Computed values

| compound | symmetry | system | method | remark | result |
|---|---|---|---|---|---|
| zinc blende Al0.75Sc0.25N with Lu on 2.08% of the cation sites | - | stress-free, one quasi-random Al35Sc12LuN48 cell | HSE06 on r2SCAN+rVV10 geometries | this method missed its lab check | calculated energy band gap (counting any defect levels) 4.08 eV |
| Si42C10O64 model of amorphous silicon oxycarbide containing 9 at.% carbon and no hydrogen | - | one Ar atom, single-cell bottleneck in a ring containing 12 silicon, 1 carbon and 11 oxygen atoms, center-to-nearest-atom distance 2.79 Å in the pristine glass, closest approach 2.88 Å between Ar and O | r2SCAN on r2SCAN+rVV10 geometries | not checked against measurements; the glass is a bond-switching model; the top is approximate, as no saddle converged | E_TS − E_gas for permeation (TS: highest point of the easiest path through the glass, gas: free-gas reference state) 0.14 eV; activation energy for diffusion, from the most stable site to the top of the easiest path through the glass 0.22 eV |
| gas-phase reaction Y(tBu)Cl2 → YCl2 + tBu | - | - | ωB97M(2)//PBE0-D3(BJ) | not checked against measurements | ΔH_diss(298 K) of the bond 241.6 kJ/mol |
| Ta(NMe2)5 adsorbed on bare α-Al2O3(0001) | - | coverage 0.73 per nm², reacted: split into TaC8H24N4 (on Al and O) and C2H6N (on Al), 1 Ta-N bond opened | RPBE-D3//r2SCAN+rVV10 | not checked against measurements; other products may be lower | reactive adsorption energy from the gas (negative if exothermic) -4.02 eV |
| otherwise hydrogen-terminated 4H-SiC(000-1) surface with steps one bilayer high | - | reaction SiHCl(g) → SiHCl* (addition to dangling bonds; one Si atom bonds to the bare site) at a bare Si atom at a step's edge, co-adsorbed H on an adjacent Si, slab supercell with 2.62 nm² surface area per side | ωB97M-V//r2SCAN+rVV10 | not checked against measurements | energy change on going from the separated reactants to the product -2.17 eV |
| Cu (copper) | Fm-3m, #225 | Si_Cu-H_i pair, 108-site supercell, pair separation 3.16 Å, 3 common host neighbors, H coordinated by 6 Cu | DFT-r2SCAN | - | relaxation volume change ΔV_rel on pairing -0.1 Å³; max. displacement of a matrix atom 0.04 Å; Bader charge on Si 0.09 e; nearest Si–Cu separation 2.49 Å; off-centre shift of silicon relative to its lattice site 0.04 Å; Bader charge on H -0.28 e |
| polar orthorhombic ZrO2 (space group Pca2_1) with 12.5% of the cations replaced by In and 12.5% by Ta | - | relaxed lattice parameters and positions (zero stress), one Zr24In4Ta4O64 SQS, no configurational averaging | r2SCAN+rVV10 | - | mean atomic charge of In from Bader analysis 2.03 e; mean atomic charge of Zr from Bader analysis 2.69 e; mean atomic charge of Ta from Bader analysis 3.03 e; mean atomic charge of O from Bader analysis -1.33 e |
| clean Al(110) surface after uptake of 8.9 I atoms/nm² | - | removal of one surface atom as AlI3(g), surface area of 0.90 nm² per cell | rev-vdW-DF2//r2SCAN+rVV10 | not checked against measurements; a rebuilt layer, which a real surface needn't reach; an upper bound | removal energy at the easiest site found, with any ligands taken from the surface 1.14 eV |
| AlN in the NaCl (B1) structure containing 4.17% magnesium and 4.17% tin on the metal sites | - | relaxed lattice parameters and positions (zero stress), one Al44Mg2Sn2N48 SQS, no configurational averaging | r2SCAN+rVV10 | this method missed its lab check | E − E_wz 317.5 meV per formula unit |
| La-substituted m-phase ZrO2 (P21/c) with a La cation fraction of 12.5% and a compensating O-vacancy fraction of 3.12% | - | relaxed lattice parameters and positions (zero stress), one Zr28La4O62 SQS, no configurational averaging | r2SCAN+rVV10 | not checked against measurements | arithmetic mean of the Voigt and Reuss bulk moduli 167 GPa; G_H 77 GPa |
| cubic boron nitride | - | Si_N, defects of charge -1 at 1 × 10²⁰ cm⁻³, no scattering by free electrons or holes | HSE06 (partly with r2SCAN force constants) + T-matrix and Boltzmann transport | the same calculation in r2SCAN missed its lab check on dopants that give free carriers; the defect's scattering is probably a little low | avg. phonon-defect scattering rate (ΔIFC only, f = 3 THz) 0.045 ns⁻¹; avg. phonon-defect scattering rate (ΔIFC only, f = 4 THz) 0.15 ns⁻¹; avg. phonon-defect scattering rate (ΔIFC only, f = 6 THz) 0.82 ns⁻¹; avg. phonon-defect scattering rate (ΔIFC only, f = 8 THz) 3.0 ns⁻¹; avg. phonon-defect scattering rate (ΔIFC only, f = 12 THz) 23 ns⁻¹; avg. phonon-defect scattering rate (ΔIFC only, f = 16 THz) 120 ns⁻¹ |
| the aqueous equilibrium [Cu(H2O)4]⁺ + C3H6NO2⁻ ⇌ [Cu(C3H6NO2)(H2O)] + 3 H2O | - | ligand, in any protonation state: β-alaninate | ωB97M-V/SMD//B3LYP-D4 with no outer waters | this method missed its lab check; the method's mean absolute error on like measurements is 8.1 log units | decadic logarithm of the complexation constant at 25 °C 11.3; standard Gibbs energy of reaction (Δ_rG°) at 25 °C -64.8 kJ/mol |
| the gas-phase ion-pair formation e⁻ + IrHF3 → IrF3⁺ + H⁻ + e⁻ | - | - | B2GP-PLYP-D3(BJ)//ωB97X-D3(BJ) | not checked against measurements; includes a large, rough spin-orbit shift; a ground state's spin is unsure | thermodynamic threshold energy at 0 K 12.68 eV |
| Si(100)-2×1 fully covered by H–Si–Si–OH dimers with the same orientation along the row | - | aniline adsorbed, surface cell area 1.18 nm², p = 10 Pa | transition-state theory on HSE06-D3(BJ)//r2SCAN+rVV10 | not checked against measurements | log10 of the equilibrium site occupancy (fraction of sites) by the intact molecule at 250 °C, neglecting reactions -6.4 |
| the transition state of the gas-phase addition MoO2I2 + Si2H6 → MoO(SiH3O)(SiH3)I2 | - | singlet path | ωB97X-D3(BJ) | - | magnitude of ν_imag 270 cm⁻¹; r_Mo–Si (extra reactant–reactant bond) 2.82 Å; Mayer bond order of the additional Mo–Si bond between the two reactants 0.33; overall charge on the first reactant's atoms by Hirshfeld (stockholder) partitioning -0.12 e |
| BF2 adsorbed on the Mo(321) surface precovered with 23.4 × 10^14 B atoms/cm² | - | in-plane cell area 1.11 nm² | optB88-vdW//rev-vdW-DF2 | the same calculation in rev-vdW-DF2 missed its lab check on clean surfaces; the layer has a lower arrangement that the search missed | ΔE_f (vs. HF(g), BH3(g), H2(g)) -3.75 eV; shift in adsorption energy vs. the clean surface (positive if weaker) -0.18 eV |